Task: estimate the PBE+D3(BJ) result for Ta at the Ti position (Ta_Ti) in trigonal TiSn2S6 (No. 164) (1 in 4).
Answer: calculated largest gap near EF 0.380 eV and calculated ε(lowest unoccupied) − ε(highest occupied) 0.000 eV

Q: What does SevenNet-0 (machine-learned potential) give for the monoclinic NaLaCd4P4(100) surface (No. 10) (7.0 Å film)?
A: The surface energy per unit area is 0.32 J m⁻².